Calculated properties

Task: estimate the DFT-r2SCAN result for V2Co3Ni (Cmmm) (at 5 GPa).
Answer: maximum first-shell bond length around nickel 2.467 Å and ΔV/V0 -1.858 %